First-principles data

We ran DFT-r2SCAN on LaScZn2Al2 [P-3m1] and found that its reflectance (450 nm) is 47 %, its reflectance (550 nm) is 52 %, its reflectance (633 nm) is 52 % and its reflectance (650 nm) is 52 %.
When VRhIrPt [Pmmm] is calculated with DFT-r2SCAN, the reflectance (450 nm) is 71 %, the reflectance (550 nm) is 70 %, the reflectance (633 nm) is 68 % and the reflectance (650 nm) is 68 %.
We ran DFT-r2SCAN on Ca₃Mg₇Ag₄ [C2/m, no. 12] and found that its reflectance (450 nm) is 75 %, its reflectance (550 nm) is 83 %, its reflectance (633 nm) is 85 % and its reflectance (650 nm) is 85 %.
We ran DFT-r2SCAN on V₂NiGe [P4/mmm, no. 123] and found that its reflectance (450 nm) is 50 %, its reflectance (550 nm) is 53 %, its reflectance (633 nm) is 58 % and its reflectance (650 nm) is 58 %.
We ran DFT-r2SCAN on Sc₂MgCu₂ [P4/mbm, no. 127] and found that its reflectance (450 nm) is 52 %, its reflectance (550 nm) is 57 %, its reflectance (633 nm) is 58 % and its reflectance (650 nm) is 58 %.
We ran DFT-r2SCAN on Ca2Rh5ZnSi2 [P4/mbm] and found that its reflectance (450 nm) is 42 %, its reflectance (550 nm) is 56 %, its reflectance (633 nm) is 56 % and its reflectance (650 nm) is 55 %.
We ran DFT-r2SCAN on V₂MoCo [P4/mmm, no. 123] and found that its reflectance (450 nm) is 57 %, its reflectance (550 nm) is 65 %, its reflectance (633 nm) is 65 % and its reflectance (650 nm) is 65 %.
When Pd₈As₂P [C2/m, no. 12] is calculated with DFT-r2SCAN, the reflectance (450 nm) is 46 %, the reflectance (550 nm) is 52 %, the reflectance (633 nm) is 57 % and the reflectance (650 nm) is 57 %.
We ran DFT-r2SCAN on Ag₁₂ZnSn₃ [P4/mmm, no. 123] and found that its reflectance (450 nm) is 59 %, its reflectance (550 nm) is 75 %, its reflectance (633 nm) is 86 % and its reflectance (650 nm) is 87 %.
We ran DFT-r2SCAN on Hf2Zr [I4/mmm] and found that its reflectance (450 nm) is 48 %, its reflectance (550 nm) is 49 %, its reflectance (633 nm) is 58 % and its reflectance (650 nm) is 60 %.
We ran DFT-r2SCAN on ordered Ta₀.₂₅Nb₀.₇₅V₂ [P3m1, no. 156] and found that its reflectance (450 nm) is 61 %, its reflectance (550 nm) is 65 %, its reflectance (633 nm) is 63 % and its reflectance (650 nm) is 63 %.
When Ba₂PdZn₆Ga [R3̄m, no. 166] is calculated with DFT-r2SCAN, the reflectance (450 nm) is 57 %, the reflectance (550 nm) is 57 %, the reflectance (633 nm) is 59 % and the reflectance (650 nm) is 61 %.
We ran DFT-r2SCAN on LaPd2In3 [P6/mmm] and found that its reflectance (450 nm) is 43 %, its reflectance (550 nm) is 44 %, its reflectance (633 nm) is 61 % and its reflectance (650 nm) is 62 %.
When Nb₆VPt [Pm3̄, no. 200] is calculated with DFT-r2SCAN, the reflectance (450 nm) is 61 %, the reflectance (550 nm) is 67 %, the reflectance (633 nm) is 67 % and the reflectance (650 nm) is 67 %.
When YZr₄S₈ [R3̄m, no. 166] is calculated with DFT-r2SCAN, the reflectance (450 nm) is 39 %, the reflectance (550 nm) is 26 %, the reflectance (633 nm) is 16 % and the reflectance (650 nm) is 15 %.
We ran DFT-r2SCAN on Ba2PdAg [P4/mmm] and found that its reflectance (450 nm) is 50 %, its reflectance (550 nm) is 47 %, its reflectance (633 nm) is 47 % and its reflectance (650 nm) is 48 %.
We ran DFT-r2SCAN on Ba₂CaAu₂ [P4/mbm, no. 127] and found that its reflectance (450 nm) is 56 %, its reflectance (550 nm) is 64 %, its reflectance (633 nm) is 63 % and its reflectance (650 nm) is 64 %.
We ran DFT-r2SCAN on Mg₂Ir₅AlB₂ [P4/mbm, no. 127] and found that its reflectance (450 nm) is 43 %, its reflectance (550 nm) is 42 %, its reflectance (633 nm) is 44 % and its reflectance (650 nm) is 44 %.
We ran r2SCAN+rVV10 on Ba₂AuAl [R3m, no. 160] and found that its reflectance (450 nm) is 50 %, its reflectance (550 nm) is 56 %, its reflectance (633 nm) is 62 % and its reflectance (650 nm) is 62 %.
When ordered Mo₃Ga₀.₅Al₀.₅ [Pm3̄, no. 200] is calculated with DFT-r2SCAN, the reflectance (450 nm) is 57 %, the reflectance (550 nm) is 59 %, the reflectance (633 nm) is 58 % and the reflectance (650 nm) is 58 %.
When Sr₂AuSi₂ [C2/m, no. 12] is calculated with DFT-r2SCAN, the reflectance (450 nm) is 41 %, the reflectance (550 nm) is 42 %, the reflectance (633 nm) is 38 % and the reflectance (650 nm) is 37 %.
We ran DFT-r2SCAN on Ti₂GeN [R3̄m, no. 166] and found that its reflectance (450 nm) is 49 %, its reflectance (550 nm) is 55 %, its reflectance (633 nm) is 52 % and its reflectance (650 nm) is 50 %.
We ran DFT-r2SCAN on Ce₂YN₃ [Immm, no. 71] and found that its reflectance (450 nm) is 22 %, its reflectance (550 nm) is 34 %, its reflectance (633 nm) is 28 % and its reflectance (650 nm) is 26 %.
We ran DFT-r2SCAN on Ca2Rh4Ga3Sn [P-4m2] and found that its reflectance (450 nm) is 55 %, its reflectance (550 nm) is 60 %, its reflectance (633 nm) is 59 % and its reflectance (650 nm) is 59 %.